Task: estimate the r2SCAN+rVV10//rev-vdW-DF2 result for the reaction CHNH* → CH* + NH* on Mo(110) (remark: the same calculation in rev-vdW-DF2 missed its lab check).
Answer: transition-state energy relative to the adsorbed reactant 0.73 eV

Task: estimate the transition-state theory on ωB97M-V//r2SCAN+rVV10 result for the reaction O-H* + Ru(tmm)(CO)3 → O-Ru(CO)3(tmm·H)* (Ru(tmm)(CO)3 = tricarbonyl(trimethylenemethane)ruthenium) at a full inhibitor layer of ethanol (bound by EtOH + OH* → C2H5O* + H2O; 5.9 per nm²), less one molecule per cell, on amorphous HfO2 surface with an OH density of 6.7 nm⁻² (1.19 nm² cell, gas at 10 Pa) (remark: not checked against measurements; from a constrained structure, not a true saddle; one patch of a glass that a learned potential made; the product can fall back, so it assumes a further step that takes 1 s; with estimated vibrations).
Answer: log10 of net reaction events per site per second at 150 °C, disregarding competing reactions -29.4, log10 of net reaction events per site per second at 250 °C, disregarding competing reactions -26.6 and log10 of net reaction events per site per second at 350 °C, disregarding competing reactions -24.6

Task: estimate the scalar-relativistic LDA result for an isolated pair of neutral Ne and Na atoms (lowest electronic state found, relative to the separate atoms) (remark: not checked against measurements).
Answer: interatomic potential energy U(r) at r = 1.4 Å 4.578 eV, interatomic potential energy U(r) at r = 1.5 Å 2.777 eV, interatomic potential energy U(r) at r = 1.6 Å 1.689 eV, interatomic potential energy U(r) at r = 1.8 Å 0.637 eV, interatomic potential energy U(r) at r = 2 Å 0.252 eV and interatomic potential energy U(r) at r = 2.2 Å 0.106 eV

Q: What does r2SCAN+rVV10 give for one H2 molecule in amorphous SiCN:H with a hydrogen content of 39 at.% (simulation cell Si36N22C28H54) (at one cell's lowest site, centred 2.4 Å from the nearest atom of the undisturbed glass, closest contact H to H 2.39 Å, at rest) (remark: the glass is a bond-switching model)?
A: The highest harmonic eigenfrequency of the guest with the glass immobilised is 4300 cm⁻¹, the 2nd highest guest harmonic frequency in the frozen-host approximation is 360 cm⁻¹, the harmonic wavenumber ν̃ of the 3rd highest guest mode in a rigid glass matrix is 340 cm⁻¹, the 4th largest harmonic wavenumber of the guest species with the host immobilized is 210 cm⁻¹ and the 5th largest harmonic wavenumber of the guest species with the host immobilized is 150 cm⁻¹.

Q: What does r2SCAN+rVV10//rev-vdW-DF2 give for decomposition of adsorbed CHC(C)O to adsorbed CCO and adsorbed CH on the Cu(111) surface (remark: the same calculation in rev-vdW-DF2 missed its lab check; a lower path, on which other bonds change too, may exist)?
A: The transition-state energy relative to the adsorbed reactant is 0.66 eV.

Task: estimate the B2GP-PLYP-D3(BJ)//ωB97X-D3(BJ) result for the gas-phase dissociative electron attachment e⁻ + SiCl2(NEtMe) → SiCl2 + NEtMe⁻ (remark: not checked against measurements).
Answer: 0 K thermochemical threshold energy 1.75 eV

Q: What does transition-state theory on rev-vdW-DF2//r2SCAN+rVV10 give for the reaction O-H* + Hf(MeCp)2Me(OMe) → O-Hf(MeCp)2Me* + MeOH (Hf(MeCp)2Me(OMe) = methoxo(methyl)bis(methylcyclopentadienyl)hafnium) on amorphous SiO2 with 4.1 OH per nm² (1.45 nm² cell, gas at 10 Pa) (remark: this method missed its lab check on sticking probabilities; one patch of a glass that a learned potential made; the reference surface relaxed to a lower form; the slab has a lower form)?
A: The log10 of net reaction events per site per second at 150 °C, disregarding competing reactions is 2.0, the log10 of net reaction events per site per second at 250 °C, disregarding competing reactions is 1.1, the log10 of net reaction events per site per second at 350 °C, disregarding competing reactions is 0.2 and the log10 of net reaction events per site per second at 450 °C, disregarding competing reactions is -0.5.

Task: estimate the optB88-vdW//rev-vdW-DF2 result for CH2ICHO on the (0001) surface of ruthenium (remark: the same calculation in rev-vdW-DF2 missed its lab check on binding energies; some starts fell apart, so it may be short-lived).
Answer: adsorption Gibbs free energy ΔG_ads(T, p) at T = 200 °C and p = 10 Pa, harmonic approximation -0.64 eV, adsorption Gibbs free energy ΔG_ads(T, p) at T = 300 °C and p = 10 Pa, harmonic approximation -0.35 eV and adsorption Gibbs free energy ΔG_ads(T, p) at T = 400 °C and p = 10 Pa, harmonic approximation -0.07 eV

Q: What does HSE06 on r2SCAN geometries give for an In atom (neighbours O at 2.06, 2.10, 2.11 and 2.13 Å; nearest metal Zn at 3.21 Å; 4.26 Å from the defect) at an O vacancy (charge +1; the missing O was bonded to 1 Ga and 2 Zn; nearest metals Ga at 1.5 Å, Zn at 2.0 Å, Zn at 2.0 Å, Ga at 2.9 Å and Ga at 3.0 Å) in InGaZnO4 quenched into the amorphous state at 3 K ps⁻¹ (remark: not checked against measurements; a learned potential made the glass; this method's Ga and In couplings were 30 to 70% too small in two measured radicals; the isotropic part lacks core polarization; this form is never the stable one in HSE06)?
A: The isotropic hyperfine parameter a for In-115 is 165 MHz, the weakest principal hyperfine coupling to the indium-115 nucleus is 162 MHz, the intermediate-magnitude principal value of the ¹¹⁵In hyperfine tensor is 163 MHz and the largest-magnitude principal value of the ¹¹⁵In hyperfine tensor is 172 MHz.

Task: estimate the B2GP-PLYP-D3(BJ)//ωB97X-D3(BJ) result for dissociative electron attachment to gas-phase RuH4 yielding H⁻ and RuH3 (remark: not checked against measurements).
Answer: 0 K thermochemical threshold energy 2.43 eV

Task: estimate the LAK on r2SCAN geometries result for an O atom (bonded to 1 Ga and 3 Zn; 3.59 Å from the defect) at an O vacancy holding two H (charge +2; as one H on metal and a hydroxyl; the missing O was bonded to 1 Ga and 3 Zn; nearest metals Ga at 1.9 Å, Zn at 1.9 Å, Zn at 2.1 Å, Zn at 2.8 Å and Zn at 3.3 Å) in amorphous Ga-Zn-O with Ga:Zn = 1:2 (remark: such values missed their lab check; a learned potential made the glass).
Answer: ¹⁷O C_Q -2.01 MHz

Task: estimate the r2SCAN-D4/SMD//B3LYP-D4 with no outer waters result for the aqueous conversion of [TiF5(H2O)]²⁻ (octahedral, doublet) to [TiF5]²⁻ (trigonal bipyramidal, doublet) (balanced by liquid water) (remark: not checked against measurements).
Answer: standard-state Gibbs free energy change (25 °C) 6.0 kJ/mol

Q: What does DFT-r2SCAN give for defect complex of an oxygen vacancy and an added hydrogen atom near the a-SiO2/a-InGaZnO4 heterointerface (model 2) (5.7 Å into the amorphous SiO2 from interface 2) (remark: one site in one model; not checked against measurements)?
A: The E_bind of H (isolated-atom reference, positive = stable against loss of the atom), same charge +1 with and without the atom is 4.20 eV, the E_bind of H (isolated-atom reference, positive = stable against loss of the atom), same charge 0 with and without the atom is 2.97 eV and the energy required to remove the H atom to a free atom, with the Fermi level at the CBM of amorphous InGaZnO4 is 3.90 eV.

Task: estimate the rev-vdW-DF2 result for the band of the Si-H stretch of SiH bonded to three Si (2 modes per cell) at the reacting site before the step N-H* + MoO2Cl2 → N-MoO2Cl* + HCl on Si(100)-(2×1) with coadsorbed NH2 and H (one pair per dimer, all NH2 along one edge of the dimer row) (1.2 nm² cell).
Answer: average length of the stretching bonds 1.511 Å

Task: estimate the DFT-r2SCAN result for an O atom (bonded to 2 In and 1 Ga; 3.49 Å from the defect) at an O vacancy (charge +2; the missing O was bonded to 1 In and 3 Zn; nearest metals In at 2.1 Å, Zn at 2.3 Å, Zn at 2.5 Å, Zn at 2.8 Å and Ga at 3.4 Å) in amorphous oxide with a metal composition of In:Ga:Zn = 1:1:2 (remark: such values missed their lab check; a learned potential made the glass).
Answer: ¹⁷O C_Q 5.90 MHz and quadrupolar asymmetry 0.44

Q: What does RPBE + transition-state theory with a kT/h prefactor give for a near-interface Ge dangling bond with two Si and one Ge back-bonds at SiO2 on strain-relaxed Si0.5Ge0.5(001) (1.4 Å into the Si0.5Ge0.5 from interface 1, total charge 0, reaction: Ge• + H2 → Ge-H + H) (remark: one path at one site in one model; the released atom ends up bonded, not free; the same calculation in HSE06 missed its lab check)?
A: The order of magnitude, log10(k/s⁻¹), of the forward rate with zero-point vibrational energy correction at 125 °C is -3.5, the order of magnitude, log10(k/s⁻¹), of the forward rate with zero-point vibrational energy correction at 400 °C is 3.4, the log10 kr (s⁻¹, ZPE-corrected, T = 125 °C) is 2.9 and the log10 kr (s⁻¹, ZPE-corrected, T = 400 °C) is 7.2.

Q: What does transition-state theory on optB88-vdW//r2SCAN+rVV10 give for the reaction N-H* + RuCp2 → N-Ru(C5H5)* + CpH (RuCp2 = bis(cyclopentadienyl)ruthenium) at a full inhibitor layer of acetic acid (bound by AcOH + NH2* → C2H3O2* + NH3; 4.3 per nm²), less one molecule per cell, on amorphous Si3N4 with 4.3 NH2 and 4.3 NH per nm² (1.16 nm² cell, gas at 10 Pa) (remark: not checked against measurements; its edge-sharing tetrahedra may be unusually reactive; one patch of a glass that a learned potential made; the slab has a lower form; with estimated vibrations)?
A: The Arrhenius parameter Ea for the rate constant from the adsorbed state at 250 °C is 3.13 eV, the log10 of the rate constant from the adsorbed state in s⁻¹ at 250 °C is -18.4, the log10 of the reverse rate constant in s⁻¹ at 250 °C is 6.7 and the log10 of the probability of reaction per gas-surface collision at 250 °C is -26.4.

Task: estimate the HSE06 on r2SCAN geometries result for an O atom (neighbours Ga at 1.86 Å (which has 4 O), In at 2.08 Å (3 O), In at 2.10 Å (4 O); 3.23 Å from the defect) at an O vacancy holding one H (charge 0; as H on metal; the missing O was bonded to 3 In; nearest metals In at 2.1 Å, In at 2.1 Å, In at 3.1 Å, In at 3.7 Å and Ga at 3.7 Å) in amorphous oxide with a metal composition of In:Ga:Zn = 10:1:1 (remark: a learned potential made the glass; it may ionize in a larger cell; this form is never the stable one in HSE06).
Answer: s-channel spin population in the atom's projector augmented-wave sphere 0.009 electrons and p-electron spin moment of the atom within its PAW sphere 0.034 electrons

Task: estimate the r2SCAN with semicore states result for a Zn atom (bonded to 4 O at 1.95 to 2.01 Å) in amorphous In-Ga-Zn oxide (In:Ga:Zn = 4:2:3) (defect-free, quenched sample 1) (remark: such values missed their lab check; a learned potential made the glass).
Answer: ⁶⁷Zn quadrupolar coupling constant C_Q 9.6 MHz

Task: estimate the r2SCAN+rVV10 result for tetragonal (P42/nmc) Hf0.5Zr0.5O2 co-doped with Y on 12.5% and Ti on 6.25% of the cation sites, with compensating vacancies on 3.12% of the O sites (stress-free, one quasi-random Hf13Zr13Y4Ti2O62 cell) (remark: not checked against measurements; the tetragonal cell is distorted, and is tetragonal only on average).
Answer: shortest lattice parameter of the pseudocubic cell 5.093 Å, intermediate pseudocubic lattice parameter 5.111 Å and long-axis lattice parameter of the pseudocubic cell 5.173 Å

Q: What does DFT-r2SCAN give for a Zn atom (bonded to 4 O; 2.24 Å from the defect) at an O vacancy holding one H (charge -1; as H on metal; the missing O was bonded to 1 In and 3 Zn; nearest metals Zn at 1.6 Å, Zn at 1.8 Å, In at 2.0 Å, Zn at 2.2 Å and Zn at 3.1 Å) in amorphous oxide with a metal composition of In:Ga:Zn = 5:1:6 (remark: such values missed their lab check; a learned potential made the glass; it may ionize in a larger cell; metals trap two of the electrons, and in HSE06 such forms are almost never as stable as charge +1)?
A: The ⁶⁷Zn quadrupolar coupling constant C_Q is -28.3 MHz and the quadrupolar asymmetry is 0.62.

Q: What does HSE06//r2SCAN+rVV10 give for the reaction 1/2 N2(g) → N(surface) on originally adsorbate-free Ge(100) with buckled dimer rows in p(2×2) order, with 9.4 N nm⁻² added by adsorption (1.28 nm² cell) (remark: r2SCAN+rVV10 missed its lab check on metals; a rebuilt layer, which a real surface needn't reach)?
A: The mean ΔE_rxn from zero up to this coverage is 0.26 eV and the coverage-averaged reaction energy, 6.2 nm⁻² → this coverage is 0.14 eV.

Task: estimate the harmonic transition-state theory on optB88-vdW//rev-vdW-DF2 result for WBr* + H* -> W* + HBr* on tungsten(110) (remark: the same calculation in rev-vdW-DF2 missed its lab check on barriers).
Answer: log10(k_rev/s⁻¹) at 300 °C, per site at unit coverages 10.4

Q: What does detailed balance with unit sticking on rev-vdW-DF2 give for SiH3I adsorbed on Si-terminated ZrSi2(021) (axes c < a < b) (remark: this method missed its lab check on binding energies)?
A: The log10 of the rate constant for desorption in s⁻¹ at 200 °C is 10.7, the log10 of the rate constant for desorption in s⁻¹ at 300 °C is 11.6 and the log10 of the rate constant for desorption in s⁻¹ at 400 °C is 12.2.

Q: What does B3LYP-D4/C-PCM with no outer waters give for aqueous [MgF(OH)(H2O)4] (distorted octahedral, singlet)?
A: The r(O–H) for the most positive H is 0.970 Å, the zero-point vibrational energy (ZPVE) is 289.0 kJ/mol and the magnesium coordination number (CN) is 6.

Q: What does ωB97M-V//ωB97X-D3(BJ) give for the separation of gas-phase Nb(OH) into neutral Nb and OH fragments (remark: not checked against measurements)?
A: The bond dissociation energy D_0 is 4.70 eV.

Task: estimate the DFT-r2SCAN result for an unsupported (111) film with a thickness of 0.81 nm, made of rhodium monosilicide (RhSi) (P213, #198) (12 atomic layers, unlike faces with the top one Rh-terminated and cut 0.81 Å above the next Si layer, 300 K, current along [10-1], by projection on atomic spheres) (remark: very sensitive to the Fermi level).
Answer: proportion of the total ballistic conductance G_bal in atomic plane 7 from the top (a plane of rhodium) 24.6 %, proportion of the total ballistic conductance G_bal in atomic plane 8 from the top (a plane of silicon) 0.7 %, proportion of the total ballistic conductance G_bal in atomic plane 9 from the top (a plane of rhodium) 9.6 %, proportion of the total ballistic conductance G_bal in atomic plane 10 from the top (a plane of silicon) 3.9 %, proportion of the total ballistic conductance G_bal in atomic plane 11 from the top (a plane of rhodium) 25.0 % and proportion of the total ballistic conductance G_bal in atomic plane 12 from the top (a plane of silicon) 2.1 %

Q: What does HISS give for the •Ge≡Ge3 defect near the Al2O3/Ge(001) interface (0.5 Å into the Ge from interface 2, the lower (001) face of Ge against Al2O3) (remark: one site in one model; shallow levels aren't counted)?
A: The charge state of lowest formation energy with EF at the germanium valence band edge is 0.00 e and the stable charge state with the Fermi level at the conduction band minimum of Ge is -1 e.

Q: What does scalar-relativistic MP2 give for an isolated pair of neutral Rh and Lu atoms (lowest electronic state found, relative to the separate atoms) (remark: not checked against measurements; less sure, as one determinant describes the pair poorly)?
A: The interatomic potential energy U(r) at r = 0.9 Å is 352.3 eV, the interatomic potential energy U(r) at r = 1 Å is 206.6 eV, the interatomic potential energy U(r) at r = 1.1 Å is 122.2 eV, the interatomic potential energy U(r) at r = 1.2 Å is 71.90 eV, the interatomic potential energy U(r) at r = 1.3 Å is 41.20 eV and the interatomic potential energy U(r) at r = 1.4 Å is 22.19 eV.

Task: estimate the rev-vdW-DF2//r2SCAN+rVV10 result for the reaction N(surface) + 3 HCl(g) → 3 Cl(surface) + NH3(g) on initially bare TiN(111), ending in Ti, after replacing 3.2 N per nm² by 3 Cl each (0.93 nm² cell) (remark: not checked against measurements; its electronic state is in doubt; r2SCAN+rVV10's magnetism here may be an artefact).
Answer: mean ΔE_rxn from zero up to this coverage -5.64 eV and coverage-averaged reaction energy, 1.1 nm⁻² → this coverage -5.38 eV

Q: What does r2SCAN+rVV10 give for one Pt atom on free-standing graphene with a divacancy whose 4 rim atoms are alternately substituted by N and O (at the transition state for passing through)?
A: The distance from the sheet's mid-plane is 1.15 Å, the q_Bader(Pt) is 0.40 e, the shortest Pt-N distance is 2.03 Å and the energy required to deform the sheet is 1.13 eV.

Q: What does ωB97M-V//PBE0-D3(BJ) give for the gas-phase reaction Ge(NMe2)2(OH)2 → Ge(NMe2)(OH)2 + NMe2 (remark: not checked against measurements)?
A: The bond-breaking enthalpy at 298 K is 304.4 kJ/mol, the ΔGr at 298 K and 1 bar is 246 kJ/mol, the ΔGr at 500 K and 1 bar is 205 kJ/mol and the ΔGr at 700 K and 1 bar is 164 kJ/mol.